At the r2SCAN level, a Zn atom (bonded to 4 O; 3.38 Å from the defect) at an O vacancy with one H 3.4 Å away (charge -1; as H on metal; the missing O was bonded to 1 Ga and 2 Zn; the metals nearest to the vacant site are Zn at 1.6 Å, Zn at 1.7 Å, Zn at 2.1 Å, Zn at 2.2 Å and Zn at 3.3 Å) in a-In–Ga–Zn–O with cation ratio In:Ga:Zn = 1:1:4 (remark: such values missed their lab check; a learned potential made the glass; it may ionize in a larger cell; metals trap two of the electrons, and in HSE06 such forms are almost never as stable as charge +1; includes a lasting rearrangement of the glass) shows a quadrupole coupling C_Q of ⁶⁷Zn of 18.2 MHz and a field-gradient asymmetry η of 0.70.
According to r2SCAN+rVV10, a surface Hf atom (bonded to 6 O, and to Cl of the adsorbate; 1.9 Å below the adsorbate-free surface's top heavy atom; one of 2 alike) beside intact adsorbed SnCl4 on hydroxylated monoclinic HfO2(-111), with 2.3 terminal OH and 2.3 bridging OH per nm² (coverage 0.76 per nm²) (remark: a bond of the surface opens) has a shortest bond length Hf-O of 2.01 Å, a longest bond length Hf-O of 2.26 Å and a bond length Hf-Cl (to the adsorbate) of 2.92 Å.
At the rev-vdW-DF2 level, the band of the symmetric Mo-O stretch of O bonded to Cu and Mo (one mode per cell) at the reacting site after the step MoO2Cl2 → MoO2Cl* + Cl* on Cu(111) (clean) (supercell cross-section 0.9 nm²) (remark: the product may have lower forms) shows a mean length of the stretching bonds of 1.740 Å.
According to r2SCAN, the Mn_Cu + O_i defect complex in tetragonal copper dialuminide [I4/mcm, No. 140] (θ-type cell of 96 sites, r = 5.69 Å, zero common host neighbours, 4 Al around O) (remark: the functionals find different magnetic states) has a magnetic moment of Mn of 2.79 μB and a magnetic moment of O of 0.00 μB.
At the r2SCAN level, a Si vacancy near the interface of SiO2 on the polar faces of 4H-SiC (model 3) (0.6 Å into the 4H-SiC from interface 1, the Si face, (0001), of 4H-SiC against SiO2, at a site bonded to 3 C + 1 O, Fermi level at the VBM of 4H-SiC, against Si) (remark: one site in one model; includes a wider rearrangement of the stack; not checked against measurements) shows a formation energy (charge -2) of 10.49 eV, a formation energy (charge -3) of 13.08 eV and a formation energy (charge -4) of 16.20 eV.
At the rev-vdW-DF2 level, an ordered monolayer of the carboxylic acid C12H24O3 (R-COOH → RCOO* + H*, R = 11-hydroxyundecyl, H* on a surface anion) on pristine (101) face of TiO2 in the anatase structure (areal density 5.17 nm⁻², 2-molecule supercell) (remark: this kind of calculation missed its lab check; such tilts were far too large) shows a mean tilt of the tails from the surface normal of 30.5 degrees.
At the PBEsol on r2SCAN geometries level, Sb solute in cubic tungsten [Pm-3n, No. 223] (remark: the same calculation in r2SCAN missed its lab check on differences between solutes) shows an equilibrium activation energy of diffusion by vacancies, from its most stable site of 6.09 eV.
According to PBEsol on r2SCAN+rVV10 geometries, a short-circuited ZrB2(0001)/HfO2(001)/ZrB2(0001) capacitor with a polar Pca2_1 film and Zr-terminated electrodes (thickness 8 cation planes, AlB2-structured ZrB2 strained in plane to the ferroelectric, atomically sharp interfaces, monodomain, polarization with respect to the cubic fluorite phase) (remark: the same calculation in r2SCAN+rVV10 missed its lab check; includes any change in the interface's bonding) has a change in the electron barrier on polarization switching (pointing away from the electrode minus toward it) of 0.61 eV.
According to r2SCAN on HSE06 geometries, Cl on O's site next to Y on Zr's site in monoclinic ZrO2 [P21/c] (charge -1, spin 1/2, on the O site with 3 Zr at a mean 2.09 Å, about C1 symmetry, nucleus: Zr with 7 O at 2.00 to 2.34 Å, 3.29 Å from the atom with the most spin) (remark: hardly checked against measurements for such a metal; much of the isotropic part may be the PAW potential's error; the isotropic part is numerically unsure by about 3 MHz; the orbital term is left out, and may be large; the isotropic part lacks core polarization; in a test radical the isotropic part was over 25% off the all-electron value) has an isotropic ⁹¹Zr hyperfine coupling a of 4.72 MHz.
According to r2SCAN, La-doped monoclinic ZrO2 (P21/c) with La on 12.5% of cation sites and charge-compensating vacancies on 3.12% of O sites (lattice-matched to the polar phase's (001) plane under +2% biaxial strain, own minimum-energy orientation, cation disorder from a single Zr28La4O62 SQS) (remark: not checked against measurements; the polar phase is strongly distorted) has an energy relative to the polar Pca21 film of -37.1 meV per formula unit.
At the RPBE level, cubic gallium nitride [F-43m, No. 216] (tensile axis ∥ [110], all other σ_ij = 0) shows a true tensile stress (at 1% tensile strain) of 2.52 GPa, a true tensile stress (at 2.5% tensile strain) of 6.07 GPa, a true tensile stress (at 5% tensile strain) of 11.4 GPa, a true tensile stress (at 7.5% tensile strain) of 15.9 GPa, a true tensile stress (at 10% tensile strain) of 19.7 GPa and a true tensile stress (at 12.5% tensile strain) of 22.7 GPa.
At the transition-state theory with Eckart tunneling on r2SCAN-D4//ωB97X-D3(BJ) level, the vapor-phase oxidative addition (OA) step IrH(CO)3 + HI → IrH2I(CO)3 (remark: the same calculation in ωB97M-V missed its lab check on rates; overstated, as the saddle lies below the reactants; may be far slower at low pressure) shows a log10 of the rate constant in cm³ molecule⁻¹ s⁻¹ (100 °C, high-pressure limit) of -9.6, a log10 of the rate constant in cm³ molecule⁻¹ s⁻¹ (200 °C, high-pressure limit) of -9.7, a log10 of the rate constant in cm³ molecule⁻¹ s⁻¹ (300 °C, high-pressure limit) of -10.0 and a log10 of the rate constant in cm³ molecule⁻¹ s⁻¹ (400 °C, high-pressure limit) of -10.4.
According to r2SCAN+rVV10, the etch step (*CH2)SiF3 + HF(g) + NH3(g) → *CH3 + NH3(g) + SiF4(g) (HF breaking the last Si-C back bond, with NH3 as the proton's relay) on α-cristobalite SiO2(101) with 4.9 single silanols per nm² (1.63 nm² cell) (remark: this method missed its lab check on barriers; a barrierless path may exist; a higher saddle may lie on the way; a proton is already shared or passed in the adsorbed state; the saddle covers only a later part of the step) has an activation barrier (from the adsorbed state) of 1.47 eV.
According to B2GP-PLYP-D3(BJ)//ωB97X-D3(BJ), the gas-phase dissociation NbO(OH)(OiPr)2 → Nb(OH)(OiPr)2 + O (remark: not checked against measurements; a ground state's spin is unsure) has a bond dissociation energy at 0 K of 7.92 eV.
According to r2SCAN on HSE06 geometries, a silver-on-gallium substitution in beta-gallium(III) oxide [C2/m, No. 12] (charge -1, spin 1/2, on the Ga site with 6 O at a mean 2.00 Å, about C1 symmetry, nucleus: Ga with 6 O at 1.95 to 2.10 Å, 3.14 Å from the atom with the most spin) (remark: the isotropic part lacks core polarization; in a test radical the isotropic part was over 25% off the all-electron value) has an isotropic ⁶⁹Ga hyperfine coupling a of -22.7 MHz and an axial ⁶⁹Ga hyperfine coupling b (A∥ = a + 2b) of -0.21 MHz.
According to RPBE//rev-vdW-DF2, the reaction Cu(P(CH3)3)(Cp)* → Cu(cyclo[CCHCHCHCH])(P(CH3)3)* + H* on Al/Cu-terminated η2-CuAl(001) (axes b < c < a) has an activation barrier from the adsorbed reactant of 1.03 eV and an energy of the transition state relative to the gas-phase reactant of 0.66 eV.
At the r2SCAN+rVV10 level, a top Pd atom (originally bonded to 4 Cl) carrying 1 Me2amd (the surface has 1 Cl fewer; Me2amd = N,N'-dimethylacetamidinate) on α-PdCl2, (110) surface (1.55 nm^2 surface supercell) shows a Bader charge of the Pd atom of 0.71 e, a total Bader charge of the ligands of -0.13 e, an outward displacement of the Pd atom of 0.80 Å, a length of the Pd atom's shortest bond to the surface of 2.31 Å and a number of the Pd atom's remaining bonds to the surface of 3.
According to rev-vdW-DF2//r2SCAN+rVV10, the reaction Si2H5* → SiH2* + SiH3* (decomposition of an adsorbed fragment; the group's SiH3 moves to a surface Si atom that is two bonds from its site, and its Si atom bonds to a surface Ge atom that is two bonds from its site) at the two atoms of one dimer (Si-Si2H5 and Si-H) on otherwise clean Si0.5Ge0.5(001)(2×1) of an unrelaxed epilayer lattice-locked to silicon, −2.0% biaxial strain (periodic surface cell, 2.36 nm²) (remark: not checked against measurements; one random arrangement of the alloy; other bonds change too; the product isn't quite the equation's; the reference surface isn't in its lowest form) has a reaction energy of 1.53 eV.
According to r2SCAN, (111) cleavage with La replacing Rh atoms at the fracture plane in cubic rhodium metal [Fm-3m, No. 225] (lanthanum sheet concentration 4.0/nm², equivalent to 1 in every 4 primitive planar cells, neutral supercell, split at an interlayer distance of 2.19 Å) (remark: not checked against measurements; r2SCAN probably overstates the clean faces' magnetism) has a relaxed work of separation (both faces together) of 2.58 J/m².
According to PBEsol on r2SCAN geometries, Ni solute in cubic trimolybdenum silicide [Pm-3n, No. 223] (rich limits from the elemental reference phases or the onset of spontaneous vacancy formation, neglecting secondary compound phases) (remark: the same calculation in r2SCAN missed its lab check; this route is in doubt) has an equilibrium activation energy of diffusion by Mo vacancies, from its most stable site (Mo-rich) of 5.48 eV and an equilibrium activation energy of diffusion by Mo vacancies, from its most stable site (Si-rich) of 3.51 eV.
According to r2SCAN+rVV10//rev-vdW-DF2, solid Co(C13H24N2)(CH2SiMe3)2 (C13H24N2 has SMILES Cc1c(C)[n+](C(C)(C)C)[c-]n1C(C)(C)C, CH2SiMe3 has SMILES C[Si](C)(C)[CH2-]) (molecular crystal, space group P21/c, 4 formula units per primitive cell) (remark: the same calculation in rev-vdW-DF2 missed its lab check on differences between like compounds) has a static sublimation energy (no vibrations) of 163.0 kJ/mol and a sublimation enthalpy at 298 K (estimated as the static energy minus 2RT) of 158.0 kJ/mol.
According to r2SCAN, an O atom (bonded to 1 In, 1 Ga and 1 Zn; 3.05 Å from the defect) at interstitial H (charge -1; as a hydroxyl; nearest metals Ga at 2.6 Å, Ga at 2.6 Å, Ga at 2.8 Å, Ga at 3.4 Å and Zn at 3.4 Å) in a-In–Ga–Zn–O with cation ratio In:Ga:Zn = 2:3:1 (remark: such values missed their lab check; a learned potential made the glass; it may ionize in a larger cell; metals trap two of the electrons, and in HSE06 such forms are almost never as stable as charge +1) has a quadrupole coupling C_Q of ¹⁷O of 4.92 MHz and a field-gradient asymmetry η of 0.48.
At the level of a mean-field microkinetic model on rev-vdW-DF2 (worse than guessing on published processes), thermal ALD TiSi2 from Ti(CH3)Cl3 + SiH3CH3 (in that order) on Si/Ti-terminated C54-TiSi2(131), a < b < c convention (doses: 10 Pa for 2 s then 100 Pa for 10 s, with 5 s purges) (remark: this model missed its lab check; growth from the precursor alone may be false; the model has no sink for the precursor's carbon, so any that stays limits growth; saturation is unsure, as dense layers rebuild the surface; no growth of TiSi2, with solid C favoured; that may be false, as this functional puts deposition too far uphill) shows a net Si growth per cycle (400 °C) of 0.00 atoms/nm² and a net Ti growth per cycle (400 °C) of 0.00 atoms/nm².
According to ωB97X-D3(BJ), gaseous Sn(OH)2Cl2 has a dipole moment of 0.49 D.